DFT results

compound & space group & functional & remark & energy relative to the composition-weighted average of YAgTe2 and LaAgTe2 in their P212121 forms [meV/atom] \\
\hline
LaYAg2Te4 & P21, #4 & optB88-vdW & doubtful: it includes the strain energy of another functional's geometry & 3.084 \\